{"compound": "polar orthorhombic (Pca21) Hf0.5Zr0.5O2 with Lu on 6.25% of the cation sites and compensating vacancies on 1.56% of the O sites", "system": "clamped to the polar phase's (001) plane at 0% biaxial strain, in its own lowest orientation, one quasi-random Hf15Zr15Lu2O63 cell", "method": "HSE06 on r2SCAN+rVV10 geometries", "remark": "not checked against measurements", "energy difference from the polar Pca2_1 film, E − E_film(Pca2_1) [meV per formula unit]": 0.0}
{"compound": "Ba-substituted polar orthorhombic HfO2 with Ba on 6.25% of cation sites and 3.12% of the O sites vacant to compensate it", "system": "clamped to the polar phase's (001) plane at 0% biaxial strain, in its own lowest orientation, one quasi-random Hf30Ba2O62 cell", "method": "r2SCAN", "remark": "not checked against measurements", "energy difference from the polar Pca2_1 film, E − E_film(Pca2_1) [meV per formula unit]": 0.0}
{"compound": "Sr-substituted m-phase HfO2 (P21/c) with a Sr cation fraction of 6.25% and a compensating O-vacancy fraction of 3.12%", "system": "clamped to the polar phase's (001) plane at +2% biaxial strain, in its own lowest orientation, one quasi-random Hf30Sr2O62 cell", "method": "r2SCAN", "remark": "not checked against measurements", "energy difference from the polar Pca2_1 film, E − E_film(Pca2_1) [meV per formula unit]": -52.5}
{"compound": "ZrO2 in the polar orthorhombic Pca2_1 phase", "system": "clamped to the polar phase's (011) plane at 0% biaxial strain, in its own lowest orientation", "method": "PBEsol", "remark": "not checked against measurements", "energy difference from the polar Pca2_1 film, E − E_film(Pca2_1) [meV per formula unit]": 0.0}
{"compound": "antipolar o-HfO2 (Pbca) with 6.25% of cation sites occupied by La and 6.25% by Nb", "system": "clamped to the polar phase's (001) plane at 0% biaxial strain, in its own lowest orientation, one quasi-random Hf28La2Nb2O64 cell", "method": "HSE06 on r2SCAN+rVV10 geometries", "remark": "not checked against measurements", "energy difference from the polar Pca2_1 film, E − E_film(Pca2_1) [meV per formula unit]": -7.2}
{"compound": "monoclinic (P21/c) HfO2 with Sc on 6.25% of the cation sites and compensating vacancies on 1.56% of the O sites", "system": "clamped to the polar phase's (001) plane at -2% biaxial strain, in its own lowest orientation, one quasi-random Hf30Sc2O63 cell", "method": "HSE06 on r2SCAN+rVV10 geometries", "remark": "not checked against measurements", "energy difference from the polar Pca2_1 film, E − E_film(Pca2_1) [meV per formula unit]": -54.0}
{"compound": "antipolar o-Hf0.5Zr0.5O2 (Pbca) with 6.25% of cation sites occupied by La and 6.25% by Ta", "system": "clamped to the polar phase's (001) plane at -2% biaxial strain, in its own lowest orientation, one quasi-random Hf14Zr14La2Ta2O64 cell", "method": "PBEsol", "remark": "not checked against measurements", "energy difference from the polar Pca2_1 film, E − E_film(Pca2_1) [meV per formula unit]": -40.7}
{"compound": "Y-substituted m-phase HfO2 (P21/c) with an Y cation fraction of 6.25% and a compensating O-vacancy fraction of 1.56%", "system": "clamped to the polar phase's (111) plane at +3% biaxial strain, in its own lowest orientation, one quasi-random Hf30Y2O63 cell", "method": "HSE06 on r2SCAN+rVV10 geometries", "remark": "not checked against measurements", "energy difference from the polar Pca2_1 film, E − E_film(Pca2_1) [meV per formula unit]": -35.8}
{"compound": "orthorhombic antipolar ZrO2 (space group No. 61, Pbca) containing zinc on 3.12% of its cation sites and charge-balancing oxygen vacancies on 1.56% of its O sites", "system": "clamped to the polar phase's (111) plane at 0% biaxial strain, in its own lowest orientation, one quasi-random Zr31ZnO63 cell", "method": "LDA", "remark": "not checked against measurements", "energy difference from the polar Pca2_1 film, E − E_film(Pca2_1) [meV per formula unit]": -7.4}
{"compound": "tetragonal ZrO2 (P42/nmc) whose O sites are 1.56% vacant, uncompensated", "system": "clamped to the polar phase's (001) plane at +2% biaxial strain, in its own lowest orientation, Zr32O63 cell", "method": "r2SCAN", "remark": "the same calculation in r2SCAN+rVV10 missed its lab check; the tetragonal cell is distorted, and is tetragonal only on average", "energy difference from the polar Pca2_1 film, E − E_film(Pca2_1) [meV per formula unit]": -29.3}
{"compound": "polar orthorhombic (Pca21) HfO2 with Mg on 6.25% of the cation sites and compensating vacancies on 3.12% of the O sites", "system": "clamped to the polar phase's (111) plane at 0% biaxial strain, in its own lowest orientation, one quasi-random Hf30Mg2O62 cell", "method": "PBEsol", "remark": "not checked against measurements", "energy difference from the polar Pca2_1 film, E − E_film(Pca2_1) [meV per formula unit]": 0.0}
{"compound": "polar orthorhombic (Pca21) ZrO2 with La on 6.25% of the cation sites and compensating vacancies on 1.56% of the O sites", "system": "clamped to the polar phase's (111) plane at -2% biaxial strain, in its own lowest orientation, one quasi-random Zr30La2O63 cell", "method": "PBEsol", "remark": "not checked against measurements", "energy difference from the polar Pca2_1 film, E − E_film(Pca2_1) [meV per formula unit]": -0.7}
{"compound": "Ba-substituted polar orthorhombic Hf0.5Zr0.5O2 with Ba on 3.12% of cation sites and 1.56% of the O sites vacant to compensate it", "system": "clamped to the polar phase's (001) plane at +1% biaxial strain, in its own lowest orientation, one quasi-random Zr16Hf15BaO63 cell", "method": "PBEsol", "remark": "not checked against measurements", "energy difference from the polar Pca2_1 film, E − E_film(Pca2_1) [meV per formula unit]": -5.2}
{"compound": "Gd-substituted polar orthorhombic ZrO2 with Gd on 12.5% of cation sites and 3.12% of the O sites vacant to compensate it", "system": "clamped to the polar phase's (111) plane at +2% biaxial strain, in its own lowest orientation, one quasi-random Zr28Gd4O62 cell", "method": "r2SCAN", "remark": "not checked against measurements; the polar phase is strongly distorted; a more distorted form of the stress-free polar phase is lower; the best-oriented polar phase is strongly distorted", "energy difference from the polar Pca2_1 film, E − E_film(Pca2_1) [meV per formula unit]": 0.0}
{"compound": "monoclinic (P21/c) ZrO2 with uncompensated vacancies on 3.12% of the O sites", "system": "clamped to the polar phase's (111) plane at +2% biaxial strain, in its own lowest orientation, Zr32O62 cell", "method": "r2SCAN", "remark": "not checked against measurements", "energy difference from the polar Pca2_1 film, E − E_film(Pca2_1) [meV per formula unit]": -9.5}
{"compound": "orthorhombic antipolar HfO2 (space group No. 61, Pbca) containing erbium on 6.25% of its cation sites and charge-balancing oxygen vacancies on 1.56% of its O sites", "system": "clamped to the polar phase's (001) plane at +2% biaxial strain, in its own lowest orientation, one quasi-random Hf30Er2O63 cell", "method": "r2SCAN", "remark": "not checked against measurements", "energy difference from the polar Pca2_1 film, E − E_film(Pca2_1) [meV per formula unit]": -19.2}
{"compound": "non-polar orthorhombic Hf0.5Zr0.5O2 (space group Pbcn) co-doped with 6.25 cat.% Al and 6.25 cat.% Ta", "system": "clamped to the polar phase's (001) plane at 0% biaxial strain, in its own lowest orientation, one quasi-random Hf14Zr14Al2Ta2O64 cell", "method": "PBEsol", "remark": "not checked against measurements", "energy difference from the polar Pca2_1 film, E − E_film(Pca2_1) [meV per formula unit]": 71.5}
{"compound": "orthorhombic antipolar HfO2 (space group No. 61, Pbca) containing gadolinium on 6.25% of its cation sites and charge-balancing oxygen vacancies on 1.56% of its O sites", "system": "clamped to the polar phase's (001) plane at +1% biaxial strain, in its own lowest orientation, one quasi-random Hf30Gd2O63 cell", "method": "r2SCAN+rVV10", "remark": "not checked against measurements", "energy difference from the polar Pca2_1 film, E − E_film(Pca2_1) [meV per formula unit]": -18.5}
{"compound": "monoclinic P21/c HfO2 doped with 12.5% Ce on the cation sites", "system": "clamped to the polar phase's (001) plane at -2% biaxial strain, in its own lowest orientation, one quasi-random Hf28Ce4O64 cell", "method": "r2SCAN+rVV10", "remark": "not checked against measurements; the monoclinic phase is strongly distorted", "energy difference from the polar Pca2_1 film, E − E_film(Pca2_1) [meV per formula unit]": -3.2}
{"compound": "Pca2₁ HfO2 with 6.25% Ce on the cation sites", "system": "clamped to the polar phase's (001) plane at +3% biaxial strain, in its own lowest orientation, one quasi-random Hf30Ce2O64 cell", "method": "r2SCAN+rVV10", "remark": "not checked against measurements", "energy difference from the polar Pca2_1 film, E − E_film(Pca2_1) [meV per formula unit]": -23.0}
{"compound": "t-phase HfO2 (P42/nmc) with 6.25% In (cation-site basis) and 1.56% compensating O vacancies (O-site basis)", "system": "clamped to the polar phase's (001) plane at 0% biaxial strain, in its own lowest orientation, one quasi-random Hf30In2O63 cell", "method": "r2SCAN", "remark": "the same calculation in r2SCAN+rVV10 missed its lab check; the tetragonal cell is distorted, and is tetragonal only on average", "energy difference from the polar Pca2_1 film, E − E_film(Pca2_1) [meV per formula unit]": 52.9}
{"compound": "t-phase Hf0.5Zr0.5O2 (P42/nmc) with 6.25% Mg (cation-site basis) and 3.12% compensating O vacancies (O-site basis)", "system": "clamped to the polar phase's (001) plane at 0% biaxial strain, in its own lowest orientation, one quasi-random Hf15Zr15Mg2O62 cell", "method": "LDA", "remark": "the same calculation in r2SCAN+rVV10 missed its lab check", "energy difference from the polar Pca2_1 film, E − E_film(Pca2_1) [meV per formula unit]": -2.5}
{"compound": "polar orthorhombic (Pca21) Hf0.5Zr0.5O2 with Er on 6.25% of the cation sites and compensating vacancies on 1.56% of the O sites", "system": "clamped to the polar phase's (111) plane at -2% biaxial strain, in its own lowest orientation, one quasi-random Hf15Zr15Er2O63 cell", "method": "r2SCAN+rVV10", "remark": "not checked against measurements", "energy difference from the polar Pca2_1 film, E − E_film(Pca2_1) [meV per formula unit]": -0.6}
{"compound": "t-phase Hf0.5Zr0.5O2 (P42/nmc) with 12.5% Y (cation-site basis) and 3.12% compensating O vacancies (O-site basis)", "system": "clamped to the polar phase's (001) plane at +2% biaxial strain, in its own lowest orientation, one quasi-random Hf14Zr14Y4O62 cell", "method": "r2SCAN+rVV10", "remark": "this method missed its lab check; the tetragonal cell is distorted, and is tetragonal only on average", "energy difference from the polar Pca2_1 film, E − E_film(Pca2_1) [meV per formula unit]": 13.9}